DFT results

Task: estimate the r²SCAN result for Rh₃P₂ (P4̄m2, #115).
Answer: calculated band gap Eg 0.00 eV